First-principles data

I-42d CuGaSe2(110) on F-43m SiGe(110) | r²SCAN+rVV10 with dielectric-dependent hybrid r²SCAN band edges (remark: not checked against measurements) | electron barrier from SiGe into CuGaSe2 -0.29 eV
R3m MoS2(0001) on Fm-3m PbTe(100) | r²SCAN+rVV10 with HSE06 band edges (remark: this method missed its lab check) | electron barrier from PbTe into MoS2 0.36 eV
F-43m BN(110) on Pnma Bi2S3(100) | r²SCAN+rVV10 with HSE06 band edges | electron barrier from Bi2S3 into BN 3.18 eV
chalcopyrite MgGeP2(001)/cubic Ge(100) interface | r²SCAN+rVV10 with HSE06 band edges (remark: this method missed its lab check) | electron barrier from Ge into MgGeP2 0.29 eV
hexagonal MoS2(0001)/β-PbF2(111) interface | r²SCAN+rVV10 with HSE06 band edges (remark: this method missed its lab check) | electron barrier from PbF2 into MoS2 -2.11 eV
tetragonal AlInAs2(100) [zincblende (110)]/cubic Bi2Sn2O7(110) interface | r²SCAN+rVV10 with HSE06 band edges | electron barrier from Bi2Sn2O7 into AlInAs2 -0.36 eV
monoclinic Bi2In4S9(001)/tetragonal HgCdTe2(100) [zincblende (110)] interface | r²SCAN+rVV10 with HSE06 band edges (remark: this method missed its lab check) | electron barrier from HgCdTe2 into Bi2In4S9 0.48 eV
Cmm2 V2MoO8(010) on Pm-3m CsPbCl3(110) | r²SCAN+rVV10 with HSE06 band edges (remark: this method missed its lab check) | electron barrier from CsPbCl3 into V2MoO8 -2.30 eV
rhombohedral TlBiS2(0001)/rhombohedral RbHoSe2(0001) interface | r²SCAN+rVV10 with HSE06 band edges (remark: 4f levels left out; this method missed its lab check) | electron barrier from RbHoSe2 into TlBiS2 -1.46 eV
cubic TiPtGe(100)/cubic PbS(100) interface | r²SCAN+rVV10 with HSE06 band edges (remark: this method missed its lab check) | electron barrier from PbS into TiPtGe 1.53 eV
orthorhombic Sn2S3(001)/rhombohedral GeSb2Te4(0001) interface | r²SCAN+rVV10 with HSE06 band edges (remark: this method missed its lab check) | electron barrier from GeSb2Te4 into Sn2S3 0.35 eV
Fd-3m La2Zr2O7(110) on Fm-3m PbS(110) | r²SCAN+rVV10 with HSE06 band edges (remark: this method missed its lab check) | electron barrier from PbS into La2Zr2O7 2.80 eV
tetragonal Bi2O2Se(112)/tetragonal BaAl2Te4(100) interface | r²SCAN+rVV10 with HSE06 band edges (remark: this method missed its lab check) | electron barrier from BaAl2Te4 into Bi2O2Se -1.06 eV
cubic MgAl2O4(110)/cubic CsPbCl3(110) interface | r²SCAN+rVV10 with HSE06 band edges (remark: this method missed its lab check) | electron barrier from CsPbCl3 into MgAl2O4 3.32 eV
trigonal HfS2(0001)/cubic PbSe(100) interface | r²SCAN+rVV10 with HSE06 band edges (remark: this method missed its lab check) | electron barrier from PbSe into HfS2 -0.02 eV
orthorhombic AgCu2PS4(010)/orthorhombic BaH2(100) interface | r²SCAN+rVV10 with HSE06 band edges (remark: this method missed its lab check) | electron barrier from BaH2 into AgCu2PS4 -0.57 eV
P-4m2 AlInAs2(001) [zincblende (100)] on I-42d MgGeP2(001) | DFT-HSE06 (remark: not checked against measurements) | electron barrier from MgGeP2 into AlInAs2 -0.15 eV
tetragonal Bi2O2Te(112)/orthorhombic Ba2PdF6(111) interface | r²SCAN+rVV10 with HSE06 band edges | electron barrier from Ba2PdF6 into Bi2O2Te -1.22 eV
cubic SiGe(110)/cubic ZnS(110) interface | r²SCAN+rVV10 with HSE06 band edges (remark: not checked against measurements) | electron barrier from ZnS into SiGe -0.23 eV
eulytite-type Bi4Ge3O12(110)/trigonal SrMg2N2(10-11) interface | r²SCAN+rVV10 with HSE06 band edges (remark: this method missed its lab check) | electron barrier from SrMg2N2 into Bi4Ge3O12 -0.48 eV
R-3m Bi2Te2S(0001) on Cmcm NaAlF4(010) | r²SCAN+rVV10 with HSE06 band edges (remark: this method missed its lab check) | electron barrier from NaAlF4 into Bi2Te2S -4.66 eV
monoclinic Nb2O5(100)/rhombohedral GeSb2Te4(0001) interface | r²SCAN+rVV10 with HSE06 band edges (remark: this method missed its lab check) | electron barrier from GeSb2Te4 into Nb2O5 0.12 eV
rhombohedral TlBiS2(0001)/hexagonal WS2(0001) interface | r²SCAN+rVV10 with HSE06 band edges (remark: this method missed its lab check) | electron barrier from WS2 into TlBiS2 -0.29 eV
cubic GaP(110)/orthorhombic TlI(001) interface | r²SCAN+rVV10 with HSE06 band edges (remark: this method missed its lab check) | electron barrier from TlI into GaP 0.74 eV
orthorhombic Bi2O2S(021)/trigonal Te(10-10) interface | r²SCAN+rVV10 with HSE06 band edges (remark: this method missed its lab check) | electron barrier from Te into Bi2O2S -0.04 eV
orthorhombic PdSe2(001)/tetragonal BaO2(001) interface | r²SCAN+rVV10 with HSE06 band edges | electron barrier from BaO2 into PdSe2 -2.31 eV
tetragonal BiOF(001)/rhombohedral MgCN2(01-12) interface | r²SCAN+rVV10 with HSE06 band edges (remark: this method missed its lab check) | electron barrier from MgCN2 into BiOF -2.84 eV
tetragonal Pb2ZrTiO6(110) [perovskite (100)]/tetragonal ZnSnAs2(100) interface | r²SCAN+rVV10 with HSE06 band edges (remark: this method missed its lab check) | electron barrier from ZnSnAs2 into Pb2ZrTiO6 0.57 eV
cubic PbSe(111)/trigonal Si3N4(10-10) interface | r²SCAN+rVV10 with HSE06 band edges (remark: this method missed its lab check) | electron barrier from Si3N4 into PbSe -4.63 eV
pyrite-type PtAs2(100)/orthorhombic KNbO3(010) interface | r²SCAN+rVV10 with HSE06 band edges (remark: this method missed its lab check) | electron barrier from KNbO3 into PtAs2 0.20 eV
α-Mg3Sb2(0001)/cubic Si(111) interface | r²SCAN+rVV10 with HSE06 band edges (remark: this method missed its lab check) | electron barrier from Si into Mg3Sb2 -0.16 eV
tetragonal Pb2ZrTiO6(110) [perovskite (100)]/orthorhombic SiSe2(010) interface | r²SCAN+rVV10 with HSE06 band edges (remark: this method missed its lab check) | electron barrier from SiSe2 into Pb2ZrTiO6 1.70 eV